| Crystal | Theory | Remark | Result |
|---|---|---|---|
| Fe deposited on amorphous SiO2 | r2SCAN with HSE06 band edges | a learned potential made the glass; doubtful | p-type Schottky barrier 5.069 eV |
| amorphous Zn0.6Ho0.4O1.2 on a GaN substrate | r2SCAN with hybrid band edges | a learned potential made the glass; 4f levels left out | hole tunneling barrier 0.84 eV |
| Nb3Al deposited on amorphous ZrO2 | r2SCAN with HSE06 band edges | a learned potential made the glass; doubtful | p-type Schottky barrier 4.138 eV |
| amorphous Y0.9Al0.1O1.5 on GaN | r2SCAN with hybrid band edges | a learned potential made the glass | hole tunneling barrier 1.171 eV |